DFT results

Formula; Symmetry; System; Functional; Theoretical band-gap energy [eV]
Be2CdSSe2; Cmc21; on the lattice of Be2ZnSSe2; GW (G₀W₀@r2SCAN); 4.25
La2TaNbO8; Cm; -; GW (G₀W₀@PBEsol); 4.57
Pt5Sn2; P4/mmm; -; HSE06 hybrid DFT; 0.00
Ga7P5As2; R3m; -; r2SCAN meta-GGA; 1.50
Cd3Zn4Se7; R3m; -1% biaxial strain in the (0001) plane; r2SCAN meta-GGA; 1.18
MgLaPd2Ga; I-4m2; -; r2SCAN meta-GGA; 0.00
BaAu2SiTe3Se; P1; -; GW (G₀W₀@HSE06); 1.63
Zr2PdAl3; R-3m; +3% uniaxial strain along [1-100]; HSE06 hybrid DFT; 0.00